We ran r2SCAN on the (100) surface of Mg1 Te3 Zn2 (space group Imm2) (slab thickness = 8.7 Å) and found that its E_surf is 0.32 J/m^2.
When the (10-10) surface of WZ InP (slab thickness = 10.8 Å) is calculated with r2SCAN (remark: doubtful: it includes the strain energy of another functional's geometry), the E_surf is 0.63 J/m^2. In the lab, InP (F-43m) shows a surface energy of 0.86 J/m² ((110) face, fracture surface energy).
We ran PBE on the (11-20) surface of In2NP (space group P3m1) (3.9 Å film) and found that its E_surf is 0.35 J/m^2.
We ran RPBE on the (100) surface of Ca1 Mn1 Si1 (space group P4/nmm) (slab thickness = 3.9 Å) (remark: doubtful: it includes the strain energy of another functional's geometry) and found that its E_surf is 1.13 J/m^2.
When the (11-20) surface of Al1 Ga3 N4 (space group P3m1) (slab thickness = 6.3 Å) is calculated with PBEsol, the E_surf is 1.98 J/m^2.
We ran PBEsol on the (11-20) surface of InGaNAs (space group P3m1) (3.6 Å film) and found that its E_surf is -0.01 J/m^2.
When the (0001) surface of hcp Ag (space group P63/mmc) (7.1 Å film) is calculated with PBE (remark: doubtful: it includes the strain energy of another functional's geometry), the E_surf is 0.74 J/m^2. When Ag (Fm-3m) is measured, the mean surface energy is 1.14 J/m².
When the (100) surface of C1 N1 Ti3 V1 (space group Imm2) (slab thickness = 8.1 Å) is calculated with PET-OMAD-S (machine-learned potential), the E_surf is 2.17 J/m^2.
We ran PET-MAD-S 1.6 (machine-learned potential) on the (010) surface of C6 Hf5 Nb1 (space group C2/m) (slab thickness = 4.9 Å) and found that its E_surf is 3.89 J/m^2.
We ran MACE-MPA-0 (machine-learned potential) on the (110) surface of HfTaNbC3 (space group I4mm) (6.8 Å film) and found that its E_surf is 1.88 J/m^2.
When the (110) surface of zinc-blende BP (space group F-43m) (9.6 Å film) is calculated with PBE, the E_surf is 1.95 J/m^2.
When the (100) surface of Pt2Mo-type VNi2 (slab thickness = 3.7 Å) is calculated with PBE (remark: doubtful: it includes the strain energy of another functional's geometry), the E_surf is 2.82 J/m^2.
We ran PET-MAD-S 1.6 (machine-learned potential) on the (11-20) surface of C2 Hf1 Zr1 (space group R-3m) (slab thickness = 6.6 Å) and found that its E_surf is 3.51 J/m^2.
When the (010) surface of Pb5 S1 Se2 Te2 (space group R3m) (slab thickness = 6.6 Å) is calculated with PET-OMAD-S (machine-learned potential), the E_surf is 0.51 J/m^2.
When the (11-20) surface of Mg1 O4 Zn3 (space group R3m) (slab thickness = 8.1 Å) is calculated with rigid-ion Morse (force field), the E_surf is 1.28 J/m^2.
When the (0001) surface of hcp Ni (space group P63/mmc) (12.1 Å film) is calculated with vdW-DF-C09 (remark: doubtful: it includes the strain energy of another functional's geometry), the E_surf is 2.74 J/m^2. In the lab, Ni (Fm-3m) shows a mean surface energy of 2.28 J/m².
We ran r2SCAN+rVV10 on the (100) surface of Co2 Ni1 Si6 (space group I4/mmm) (slab thickness = 5.6 Å) (remark: doubtful: it includes the strain energy of another functional's geometry) and found that its E_surf is 2.05 J/m^2.
When the (001) surface of Al2Cu (space group Immm) (16.6 Å film) is calculated with PBE (remark: doubtful: it includes the strain energy of another functional's geometry), the E_surf is 0.93 J/m^2.
When the (110) surface of Co1 Ge1 Pt1 Si1 (space group P4mm) (slab thickness = 9.3 Å) is calculated with PBEsol, the E_surf is 1.03 J/m^2.
When the (11-20) surface of Ag1 In1 Te2 (space group R3m) (slab thickness = 6.9 Å) is calculated with PBEsol, the E_surf is 0.27 J/m^2.
We ran EAM (force field) on the (11-20) surface of Cu1 Fe1 Ni1 (space group P3m1) (slab thickness = 5.0 Å) and found that its E_surf is 1.81 J/m^2.
We ran rigid-ion Morse (force field) on the (100) surface of ZrO2 (space group P42/nmc) (3.6 Å film) (remark: doubtful) and found that its E_surf is 2.15 J/m^2. Experiment gives ZrO2 (tetragonal, P42/nmc) a mean surface energy of 0.9 J/m² (nanostructure, surface enthalpy, nanocrystalline samples, area from XRD crystallite size, oxide melt solution calorimetry).
We ran MACE-MPA-0 (machine-learned potential) on the (100) surface of orthorhombic Cu2GeSe3 (space group Imm2) (4.0 Å film) and found that its E_surf is 0.23 J/m^2.
We ran MACE-MPA-0 (machine-learned potential) on the (11-20) surface of C4 Si3 V1 (space group P3m1) (slab thickness = 7.8 Å) and found that its E_surf is 2.32 J/m^2.